According to diffusion Monte Carlo on cohesion (with LDA's fixed nodes), As2O5 (C2/c) has a cohesive energy E_coh from diffusion quantum Monte Carlo of 4.09 eV per atom. In the lab, As2O5 (P212121) shows a cohesive energy of 4.0329 eV per atom (0 K).
According to DFT-PBE, V2OsB2 (P4/mbm, no. 127) has a ΔH_f of -0.62 eV per atom.
According to DFT-r2SCAN, Ca2PN3 (Cmce, no. 64) has a calculated direct band gap of 3.12 eV.
According to DFT-HSE06, ZnCl2 (Pa-3) has a calculated direct band gap of 3.67 eV.
At the r2SCAN+U level, Ca2Mn5O8 (I4/mmm) shows a ΔH_f of -2.30 eV per atom.
According to DFT-r2SCAN, EuH2B2O3 (P321, no. 150) has a ρ of 5.27 g cm⁻³, an energy relative to competing phases of 52 meV/atom and an energy of cohesion of 5.45 eV per atom.
According to HSEsol, PtTeCl (Pnma) has a mean atomic volume of 24.8 Å³ per atom.
According to a learned potential, on a structure that the potential relaxed and DFT didn't, MgVN2 (P6_3/mmc, no. 194) has a MLIP-relaxed volume (no DFT relaxation) of 9.04 Å³ per atom, a MLIP formation energy (MLIP-relaxed structure, no DFT relaxation) of -0.986 eV per atom and a MLIP energy above competing phases (MLIP-relaxed structure, no DFT relaxation) of 44 meV/atom.
According to DFT-r2SCAN, Y4PdGa12 (Im-3m, no. 229) has a net magnetic moment μ of 0.00 Bohr magnetons per atom.
According to DFT-r2SCAN, Pd6Tl2B (Fm-3m, no. 225) has a G of 25 GPa and a tensile modulus of 72 GPa.
According to r2SCAN+U+rVV10, CoRuBr6 (C2, no. 5) has a mean atomic volume of 26.7 Å³ per atom.
According to DFT-r2SCAN, KRuO3 (R-3, no. 148) has a maximum on-site magnetic moment of 0.52 μ_B and a J_s of 0.16 T.